Simulation summary

crystal & method & adatom–V bond length (shortest) at the lowest-barrier diffusion transition state [Å] & adatom height at the transition state of the easiest hop, relative to the clean surface's outermost atom [Å] & q_Bader at the saddle point of the easiest hop [e] & adatom local spin magnetic moment, magnitude, by Hirshfeld analysis at the saddle of the minimum-barrier hop [μ_B] \\
\hline
a single W adatom on V(110) & PBEsol & 2.25 & 1.67 & -0.53 & 0.00 \\